the aqueous cleavage of the Si-N bond of Si(NH2)2(OH)-NHSiH3 (a cluster model of silicon nitride) by water, 4 further explicit waters, in pure water, associative path; ωB97M-V/SMD//B3LYP-D4 (remark: this method missed its lab check); IM3 adduct electronic energy (vs. free reactants) -36.0 kJ/mol; electronic energy of the 4th TS (H is transferred) minus the sum of the electronic energies of the isolated reactants -30.5 kJ/mol; relative electronic energy of intermediate 4 (adduct, separated reactants = 0) -56.9 kJ/mol; ΔE_elec of TS5 (Si-N bond rupture) relative to infinitely separated reactants -49.8 kJ/mol; relative electronic energy of the product complex (separated reactants set to zero) -109.1 kJ/mol
the aqueous cleavage of the Si-Ge bond of Si(OH)3-Ge(GeH3)3 (a cluster model of SiGe) by water, 3 further explicit waters, in pure water, associative path; ωB97M-V/SMD//B3LYP-D4 (remark: this method missed its lab check); ΔE(INT3) from separated reactants, cleaved bond and new group on the center -22.0 kJ/mol; electronic energy of the 4th TS (H is transferred) minus the sum of the electronic energies of the isolated reactants -7.4 kJ/mol; relative electronic energy of the product complex (separated reactants set to zero) -123.8 kJ/mol
aqueous cleavage of the Si-N bond of the silicon-rich nitride cluster model Si(SiH3)2(NH2)-NHSiH3 by OH⁻, 3 additional explicit water molecules, 1 M etchant, associative mechanism; ωB97M-V/SMD//B3LYP-D4 (remark: this method missed its lab check); IM3 adduct electronic energy (vs. free reactants) -74.8 kJ/mol; electronic energy of the 4th TS (H is transferred) minus the sum of the electronic energies of the isolated reactants -46.2 kJ/mol; relative electronic energy of intermediate 4 (adduct, separated reactants = 0) -52.0 kJ/mol; electronic energy of the fifth transition state relative to the separated reactants (2 Si-N bonds break and H transfer) -44.3 kJ/mol; relative electronic energy of the product complex (separated reactants set to zero) -87.0 kJ/mol
Si-Si bond cleavage in Si(SiH3)F2-SiH3 (a cluster model of silicon) by F⁻ in aqueous solution, 6 additional explicit water molecules, 1 M etchant, associative mechanism; ωB97M-V/SMD//B3LYP-D4 (remark: this method missed its lab check); ΔE(INT3) from separated reactants, cleaved bond and new group on the center -38.1 kJ/mol; ΔE_TS4 for 2-fold H transfer vs. separated reactants -22.3 kJ/mol; relative electronic energy of the product complex (separated reactants set to zero) -188.9 kJ/mol
GeF3-NHGe(OH)3 + HF/H3O⁺ reaction (aq, Ge–N cleavage, cluster model of oxidized Ge nitride surface), associative mechanism, 3 additional explicit waters, preformed etchant complex at 1 mol/L; ωB97M-V/SMD//B3LYP-D4 (remark: this method missed its lab check); IM3 adduct electronic energy (vs. free reactants) -159.9 kJ/mol; relative electronic energy of the product complex (separated reactants set to zero) -152.7 kJ/mol
the aqueous cleavage of the Si-N bond of SiF3-N(SiH3)2 (a cluster model of silicon nitride) by water (helped by acetic acid), 3 further explicit waters, etchant at 1 mol/L, associative path; ωB97M-V/SMD//B3LYP-D4 (remark: this method missed its lab check); IM3 adduct electronic energy (vs. free reactants) -62.9 kJ/mol; ΔE_elec of TS4 (Si–N cleavage) vs. separated reactants -56.4 kJ/mol; relative electronic energy of the product complex (separated reactants set to zero) -80.8 kJ/mol